With r2SCAN, we obtain for NbIr2B2 (P31) a crystallographic density D_x of 14.33 g/cc, a cohesive energy E_c of 7.15 eV/atom and a density of states at the Fermi energy of 0.38 per eV per atom. With r2SCAN, we obtain for inverse perovskite LiBaH3 a crystallographic density D_x of 3.83 g/cc, a decomposition energy (negative if stable) of -58 meV per atom and a cohesive energy E_c of 2.75 eV/atom. Experimentally, it has a density of 3.756 g/cm³ (perovskite, X-ray powder diffraction). With r2SCAN+rVV10, we obtain for CaBeSi (P-6m2) a crystallographic density D_x of 2.25 g/cc, a decomposition energy (negative if stable) of 52 meV per atom, a cohesive energy E_c of 4.02 eV/atom and a density of states at the Fermi energy of 0.35 per eV per atom. Calculations on ScIr2Si2 (I4/mmm) with r2SCAN yield a crystallographic density D_x of 10.33 g/cc and a density of states at the Fermi energy of 0.37 per eV per atom. With PBEsol, we obtain for Li3BaHg2 (P6/mmm) a crystallographic density D_x of 6.50 g/cc and a density of states at the Fermi energy of 0.42 per eV per atom. Calculations on rock salt InSe with r2SCAN yield a crystallographic density D_x of 6.39 g/cc, a decomposition energy (negative if stable) of 134 meV per atom, a cohesive energy E_c of 3.01 eV/atom and a density of states at the Fermi energy of 0.51 per eV per atom. Experiment gives InSe (phase not stated) a density of 5.55 g/cm³. Calculations on covellite CuS with r2SCAN+rVV10 yield a crystallographic density D_x of 4.80 g/cc, a decomposition energy (negative if stable) of 8 meV per atom, a cohesive energy E_c of 3.89 eV/atom and a density of states at the Fermi energy of 0.27 per eV per atom. In the lab, it shows a density of 4.682 g/cm³ (covellite, 298 K, X-ray density) and a cohesive energy of 668 kJ/mol (heats of formation). With r2SCAN, we obtain for Ga2GeTe4 (P-3m1) a crystallographic density D_x of 5.36 g/cc, a decomposition energy (negative if stable) of 49 meV per atom and a cohesive energy E_c of 2.90 eV/atom. With r2SCAN+rVV10, we obtain for Hg2GeSe4 (I-42m) a crystallographic density D_x of 6.73 g/cc and a cohesive energy E_c of 2.60 eV/atom. When Hg2GeSe4 (tetragonal, low-temperature modification, I-4) is measured, the density is 7.09 g/cm³ (direct experimental density, not X-ray). With r2SCAN+rVV10, we obtain for LuAg3Sc2S6 (P-31m) a crystallographic density D_x of 5.56 g/cc, a decomposition energy (negative if stable) of 9 meV per atom and a cohesive energy E_c of 4.87 eV/atom. Calculations on GeSb2I2 (R-3m) with r2SCAN+rVV10 yield a crystallographic density D_x of 5.32 g/cc, a decomposition energy (negative if stable) of 51 meV per atom and a cohesive energy E_c of 2.66 eV/atom. With r2SCAN+rVV10, we obtain for BaHg5Te (P4/nmm) a crystallographic density D_x of 10.00 g/cc, a cohesive energy E_c of 1.75 eV/atom and a density of states at the Fermi energy of 0.20 per eV per atom.